PBEsol on HSE06 geometries predicts that N(O)–N(O) in hexagonal La2O3 (P-3m1) (charge +2, spin 1, on the O site with 6 La at a mean 2.73 Å and the O site with 4 La at a mean 2.39 Å, about Cs symmetry, nucleus: La with 5 O at 2.28 to 2.66 Å and 2 N at 2.47 to 3.04 Å, 3.04 Å from the atom with the most spin, mean of 2 alike) (remark: the isotropic part lacks core polarization) has a ¹³⁹La isotropic hyperfine coupling constant of 34.1 MHz and a lanthanum-139 axial hyperfine parameter b (with A∥ = a + 2b) of 8.38 MHz.